First-principles data

Within MACE-MPA-0+D3(BJ) (machine-learned potential), LiH2N (Pccn) is found to have an energy relative to the I-4 phase of 20.67 meV atom⁻¹.

Within r2SCAN+D3(BJ), PbZnCu2S4 (I-42m, No. 121) (remark: doubtful: it includes the strain energy of another functional's geometry) is found to have an energy relative to the I-4 phase of 0.94 meV atom⁻¹.

Within PBE+D3(BJ), Ga2ZnS4 (Fd-3m, No. 227) is found to have an energy relative to the I-4 phase of 85.05 meV atom⁻¹.

Within MACE-MPA-0 (machine-learned potential), α-cristobalite AlPO4 is found to have an energy relative to the I-4 phase of 1.40 meV atom⁻¹.

Within PBE, defect stannite In2ZnSe4 is found to have an energy relative to the I-4 phase of 0.88 meV atom⁻¹.